Computed values

Calculations on Au3 K2 [Immm] with r2SCAN meta-GGA yield a longest distance from K to its first shell of neighbours of 3.921 Å.